- Cu2SiO4 (I41/amd): r²SCAN+U calculated direct gap Eg^dir 2.40 eV
- NaSrLaZn3O6 (Pna21): HSE calculated direct gap Eg^dir 3.71 eV
- monoclinic Cs2La2(SeO3)(TeO3)I4 (Pm): HSE calculated direct gap Eg^dir 4.43 eV, bandgap calculated with spin–orbit coupling (SOC) 4.09 eV, mass per unit volume 4.22 g/cm3, E_compound − E_competing phases 19 meV atom⁻¹
- trigonal CaHf4TiCo4NiSb6 (P3m1): HSE calculated direct gap Eg^dir 0.80 eV
- monoclinic K2Ag2ThSe4 (C2/m): HSE calculated direct gap Eg^dir 1.87 eV
- tetragonal Li2ZnSnTe4 (I-4): HSE calculated direct gap Eg^dir 2.01 eV
- orthorhombic RbCaI3 (Pnma): HSE calculated direct gap Eg^dir 4.53 eV
- Ti5WO13 (P-1): HSE calculated direct gap Eg^dir 3.57 eV, bandgap calculated with spin–orbit coupling (SOC) 3.54 eV, mass per unit volume 5.19 g/cm3, E_compound − E_competing phases 43 meV atom⁻¹
- rhombohedral HfSnO3 (R3m): HSE calculated direct gap Eg^dir 3.70 eV, bandgap calculated with spin–orbit coupling (SOC) 3.69 eV
- rhombohedral aluminium monotelluride (AlTe) (R-3m): HSE calculated direct gap Eg^dir 2.25 eV, bandgap calculated with spin–orbit coupling (SOC) 1.51 eV
- Pr3Yb3(BO3)5 (P63mc): HSE (remark: 4f levels left out) calculated direct gap Eg^dir 2.46 eV
- monoclinic K2GaAlSn4 (Cc): HSE calculated direct gap Eg^dir 1.05 eV
- calciborite (calcium metaborate) (Pccn): HSE calculated direct gap Eg^dir 7.93 eV
- trigonal CdTiSnS4Cl2 (P3m1): HSE calculated direct gap Eg^dir 1.47 eV
- Bi2MgO6 (P42/mnm): HSE calculated direct gap Eg^dir 1.09 eV; vs lab value: band gap = 1.8 eV (approximate, n-type conducting)
- AgMg2AlTe4 (I-42m): HSE calculated direct gap Eg^dir 2.64 eV, bandgap calculated with spin–orbit coupling (SOC) 2.41 eV, mass per unit volume 4.46 g/cm3, E_compound − E_competing phases 3 meV atom⁻¹
- Rb2CuVO4 (Pmn21): HSE calculated direct gap Eg^dir 4.46 eV, mass per unit volume 3.06 g/cm3, E_compound − E_competing phases 52 meV atom⁻¹
- tetragonal Cu2BeGeTe4 (I-4): HSE06+D3 calculated direct gap Eg^dir 1.23 eV, mass per unit volume 6.12 g/cm3, E_compound − E_competing phases -10 meV atom⁻¹
- Ge2As2Te5 (Cm): r²SCAN+rVV10 calculated direct gap Eg^dir 0.52 eV
- WB2S4 (P-3m1): HSE calculated direct gap Eg^dir 2.64 eV
- half-Heusler LuPdSb: HSE calculated direct gap Eg^dir 1.11 eV
- rhombohedral PdSnS4 (R-3m): r²SCAN+rVV10 calculated direct gap Eg^dir 1.25 eV
- monoclinic yttrium orthoniobate: HSE calculated direct gap Eg^dir 5.45 eV, bandgap calculated with spin–orbit coupling (SOC) 5.28 eV, mass per unit volume 5.56 g/cm3, E_compound − E_competing phases -99 meV atom⁻¹; vs lab value: optical gap = 4.4 eV (luminescence excitation spectrum), optical gap = 4.1 eV (absorbance spectrum), density = 5.57 g/cm³ (β-fergusonite, calculated from cell)
- monoclinic Na3LiMg4Al2(PO4)6 (C2): HSE calculated direct gap Eg^dir 7.06 eV
- tetragonal potassium tetraoxorhenate(VII) (KReO4) (I41/a): HSE calculated direct gap Eg^dir 5.62 eV, bandgap calculated with spin–orbit coupling (SOC) 5.58 eV
- tetragonal Be2SiS4 (P-42m): HSE calculated direct gap Eg^dir 3.87 eV
- rhombohedral lanthanum aluminum oxide (R-3c): r²SCANh calculated direct gap Eg^dir 5.26 eV, bandgap calculated with spin–orbit coupling (SOC) 5.21 eV, mass per unit volume 6.56 g/cm3, E_compound − E_competing phases -73 meV atom⁻¹; vs lab value: band gap = 5.6 eV (perovskite), density = 6.51 g/cm³ (pseudocubic perovskite, single crystal, 298 K)
- Sr3Hg3Sb4 (I-43d): r²SCANh calculated direct gap Eg^dir 0.82 eV, mass per unit volume 7.58 g/cm3, E_compound − E_competing phases 29 meV atom⁻¹
- Ag3SbSe2S2 (Pmn21): HSE calculated direct gap Eg^dir 1.02 eV
- rhombohedral YGe2Si6O (R-3m): HSE calculated direct gap Eg^dir 1.89 eV
- trigonal Mg3Zn3Mn2Mo7ON14 (P3m1): HSE calculated direct gap Eg^dir 1.64 eV
- Cu2CdO4 (P2/c): HSE calculated direct gap Eg^dir 2.09 eV